## AlN(0001), with NH2 on three in four of the top Al atoms and NH3 on the rest, reaction N-H* + Ru(EtCp)2 → N-Ru(EtCp)* + EtCpH (Ru(EtCp)2 = bis(ethylcyclopentadienyl)ruthenium), 1.00 nm² cell, gas at 10 Pa
transition-state theory on optB88-vdW//r²SCAN+rVV10 results
remark: r2SCAN+rVV10 missed its lab check on sticking probabilities; a lower path may exist; the polar slab has an unscreened field
log10 of the reverse rate constant in s⁻¹ (250 °C): 12.2
log10 of the reaction probability per collision (250 °C): -27.1

## a free-standing (101) film of 8 cation layers cut from polar orthorhombic (Pca21) Hf0.5Zr0.5O2, polar axis c, Hf and Zr in alternate planes, at +3% biaxial strain, with 1 × (OH⁻ added on the positive face and H⁺ added on the negative face) per 39 Å² cell
one-shot HSE06 on r²SCAN+rVV10 orbitals and geometries results
remark: this method missed its lab check; sensitive to the arrangement of H; the k-mesh can miss a band edge
ionisation energy (from the bulk band edge, polarization's positive face): 8.22 eV
ionisation energy (from the bulk band edge, polarization's negative face): 6.56 eV

## Si0.5Ge0.5(100)-(2×1) slab with every dimer atom bonded to a single Cl, etch step (*Si)GeCl3 + HCl(g) → *SiH + GeCl4(g) (HCl breaking the last Ge-Si back bond; once the site has reacted with 2 Cl2), starting geometry around one Ge atom: Ge-Cl bonds of 2.17, 2.17 and 2.17 Å, Ge-Si bond of 2.52 Å, in a cell of 1.22 nm²
r²SCAN+rVV10 results
remark: this method missed its lab check on barriers; a barrierless path may exist; a higher saddle may lie on the way; includes the strain of a crowded layer; one random arrangement of the alloy; the saddle covers only a later part of the step; the saddle covers only part of the step
reverse barrier (from the adsorbed products): 2.58 eV

## polar orthorhombic (Pca21) ZrO2 with Ga on 3.12% of the cation sites and F on 1.56% of the anion sites, stress-free, one quasi-random Zr31GaO63F cell, single domain, axis 1 the long one and 3 along the polarization as counted from fluorite
DFT-PBEsol results
remark: not checked against measurements
elastic constant C11: 345 GPa
elastic constant C22: 367 GPa
elastic constant C33: 365 GPa
elastic constant C23: 124 GPa
elastic constant C13: 106 GPa
elastic constant C12: 134 GPa

## clean (100) surface of silicon with p(2×2) ordering of buckled dimers, surface Si atom (bonded to 3 Si, and to Si of the adsorbate; 0.4 Å below the adsorbate-free surface's top heavy atom; one of 2 alike) beside reacted SiCl2 (split into ClSi (on Si) and Cl (on Si)), θ = 0.85 nm⁻²
r²SCAN+rVV10 results
remark: other products may be lower
shortest bond length Si-Si: 2.40 Å
longest bond length Si-Si: 2.41 Å
bond length Si-Si (to the adsorbate): 2.38 Å

## cubic diamond (C), Mo_C defect
G0W0@r²SCAN + r²SCAN relaxation energies results
remark: less sure for a partly filled d or f shell; a charge may not be stable; an unsure finite-size correction; the host's gap may be too narrow; not converged with the cell's size; not checked against measurements
transition level above valence band (+2/+1): 0.34 eV

## Ca2In in Pnma, r2SCAN structure, axes b < a < c
DFT-PBEsol results
mean Fermi velocity: 2.81 ×10⁵ m/s

## neutral Mn atom interacting with a neutral Re atom in vacuum, different orbitals for different spins, lowest state found
scalar-relativistic Hartree-Fock results
remark: unlike r2SCAN's
net number of unpaired spins (0.4 Å apart): 4
net number of unpaired spins (0.45 Å apart): 4
net number of unpaired spins (1.1 Å apart): 0.00